DFT results

RPBE + dilute-defect thermodynamics gives Ni on Al's site in Ni2Al3 (P-3m1) (the 1a Al site) (remark: not checked against measurements) an effective formation energy at low temperature (stoichiometric crystal) of 2.52 eV.

RPBE + dilute-defect thermodynamics gives interstitial Al in Zr3Al (Pm-3m) (remark: not checked against measurements; a host atom left its site as it relaxed) an effective formation energy at low temperature (stoichiometric crystal) of 3.71 eV.

PBEsol + dilute-defect thermodynamics gives the point defect Vac_Al in Ni₅Al₃ (No. 65) (Al at 4j, with b > a) (remark: not checked against measurements) an effective formation energy at low temperature (stoichiometric crystal) of 2.07 eV.

RPBE + dilute-defect thermodynamics predicts that interstitial Y in YSi (Cmcm) (remark: not checked against measurements) has an effective formation energy at low temperature (stoichiometric crystal) of 6.47 eV.

PBEsol + dilute-defect thermodynamics gives the point defect Pdᵢ in PdSi (No. 62) (remark: not checked against measurements) an effective formation energy at low temperature (stoichiometric crystal) of 2.15 eV.

RPBE + dilute-defect thermodynamics gives Si vacancy in Rh2Si (Pnma) (remark: not checked against measurements) an effective formation energy at low temperature (stoichiometric crystal) of 1.42 eV.

PBEsol + dilute-defect thermodynamics gives the point defect Vac_La in Al₂La (No. 227) (remark: not checked against measurements) an effective formation energy at low temperature (stoichiometric crystal) of 1.48 eV.

PBEsol + dilute-defect thermodynamics gives Ta vacancy in Ta2Si (I4/mcm) (remark: not checked against measurements) an effective formation energy at low temperature (stoichiometric crystal) of 2.78 eV.

RPBE + dilute-defect thermodynamics predicts that the point defect Vac_Al in Al₃Hf (No. 139) (D0_22-ordered, aluminum site at Wyckoff 2b) (remark: not checked against measurements) has an effective formation energy at low temperature (stoichiometric crystal) of 1.91 eV.

r2SCAN + dilute-defect thermodynamics predicts that the point defect Laᵢ in LaSi₂ (No. 141) (remark: not checked against measurements; may not be converged with the cell's size) has an effective formation energy at low temperature (stoichiometric crystal) of 7.37 eV.

RPBE + dilute-defect thermodynamics predicts that the point defect Al_Lu in Al₃Lu (No. 221) (remark: not checked against measurements) has an effective formation energy at low temperature (stoichiometric crystal) of 1.36 eV.

RPBE + dilute-defect thermodynamics predicts that the point defect Vac_Al in OsAl (No. 221) (remark: not checked against measurements) has an effective formation energy at low temperature (stoichiometric crystal) of 3.19 eV.

r2SCAN + dilute-defect thermodynamics predicts that interstitial Ca in Al4Ca (I4/mmm) (remark: not checked against measurements) has an effective formation energy at low temperature (stoichiometric crystal) of 3.85 eV.

PBEsol + dilute-defect thermodynamics gives the point defect Hf_Si in HfSi (No. 62) (remark: not checked against measurements) an effective formation energy at low temperature (stoichiometric crystal) of 5.10 eV.

RPBE + dilute-defect thermodynamics predicts that the point defect Vac_Al in Pd₂Al₃ (No. 164) (Al site, Wyckoff position 2d) (remark: not checked against measurements) has an effective formation energy at low temperature (stoichiometric crystal) of 1.95 eV.

r2SCAN + dilute-defect thermodynamics predicts that substitutional Si (Si_Nb) in the off-centre configuration in NbSi₂ (No. 180) (remark: not checked against measurements) has an effective formation energy at low temperature (stoichiometric crystal) of 3.32 eV.

r2SCAN + dilute-defect thermodynamics gives the point defect Ruᵢ in Ru₂Si (No. 62) (after kicking one silicon atom out of its site) (remark: not checked against measurements; may depend on the cell's size) an effective formation energy at low temperature (stoichiometric crystal) of 3.62 eV.

RPBE + dilute-defect thermodynamics gives the point defect Alᵢ in CuAl (No. 12) (one Cu displaced off-site, unit-cell angle β = 125°) (remark: not checked against measurements) an effective formation energy at low temperature (stoichiometric crystal) of 0.81 eV.

PBEsol + dilute-defect thermodynamics predicts that interstitial Si in CoSi2 (Fm-3m) (having pushed one Co off its site) (remark: not checked against measurements) has an effective formation energy at low temperature (stoichiometric crystal) of 1.26 eV.

r2SCAN + dilute-defect thermodynamics predicts that the point defect Pt_Si in Pt₂Si (No. 139) (remark: not checked against measurements) has an effective formation energy at low temperature (stoichiometric crystal) of 2.86 eV.

PBEsol + dilute-defect thermodynamics predicts that the point defect Alᵢ in Cu₂Al₃ (No. 164) (remark: not checked against measurements) has an effective formation energy at low temperature (stoichiometric crystal) of 1.30 eV.

PBEsol + dilute-defect thermodynamics gives Ti on Al's site in Al2Ti (Cmmm) (the 4j Al site, with the a axis shorter than b) (remark: not checked against measurements) an effective formation energy at low temperature (stoichiometric crystal) of 1.29 eV.

r2SCAN + dilute-defect thermodynamics predicts that the point defect Alᵢ in Al₃Zr (No. 139) (D0_23 structure) (remark: not checked against measurements; a host atom left its site as it relaxed) has an effective formation energy at low temperature (stoichiometric crystal) of 2.25 eV.

PBEsol + dilute-defect thermodynamics predicts that Al vacancy in Cu3Al (Pmmn) (with the a axis shorter than b) (remark: not checked against measurements) has an effective formation energy at low temperature (stoichiometric crystal) of 1.67 eV.

PBEsol + dilute-defect thermodynamics gives the point defect Vac_Al in Al₆Re (No. 63) (Al sublattice, 8g sites) (remark: not checked against measurements) an effective formation energy at low temperature (stoichiometric crystal) of 2.28 eV.

PBEsol + dilute-defect thermodynamics predicts that the point defect Siᵢ in W₅Si₃ (No. 140) (remark: not checked against measurements) has an effective formation energy at low temperature (stoichiometric crystal) of 5.27 eV.

RPBE + dilute-defect thermodynamics predicts that Si vacancy in NiSi (Pnma) (remark: not checked against measurements) has an effective formation energy at low temperature (stoichiometric crystal) of 1.26 eV.

RPBE + dilute-defect thermodynamics predicts that Y vacancy in Al3Y (P63/mmc) (remark: not checked against measurements) has an effective formation energy at low temperature (stoichiometric crystal) of 1.64 eV.

r2SCAN + dilute-defect thermodynamics predicts that the point defect Vac_Hf in HfSi₂ (No. 63) (remark: not checked against measurements) has an effective formation energy at low temperature (stoichiometric crystal) of 0.61 eV.

PBEsol + dilute-defect thermodynamics gives the point defect Si_Hf in Hf₂Si (No. 140) (remark: not checked against measurements) an effective formation energy at low temperature (stoichiometric crystal) of 2.58 eV.

RPBE + dilute-defect thermodynamics predicts that the point defect Tiᵢ in Ti₅Si₃ (No. 193) (after kicking one silicon atom out of its site) (remark: not checked against measurements) has an effective formation energy at low temperature (stoichiometric crystal) of 2.52 eV.

r2SCAN + dilute-defect thermodynamics gives the point defect Vac_Au in AuAl (No. 11) (2e Au site with nearest neighbour Al at 2.59 Å (β = 92°)) (remark: not checked against measurements) an effective formation energy at low temperature (stoichiometric crystal) of 0.75 eV.